First-principles data

Sr₂Pt₂In [Immm, orthorhombic] / r2SCAN / interband ε2 (0.5 eV) 56 / interband ε2 (0.75 eV) 39 / interband ε2 (1 eV) 21 / interband ε2 (1.25 eV) 15 / interband ε2 (1.5 eV) 13 / interband ε2 (2 eV) 11
TiIrPtAl [I4̄m2, tetragonal] / r2SCAN / formation energy -1.06 eV/atom